Calculated properties

crystal & symmetry & method & E$_{f}$ [eV/atom] \\
\hline
O6 Sr2 Ti1 Zr1 & Pmm2 & PBEsol & -3.31 \\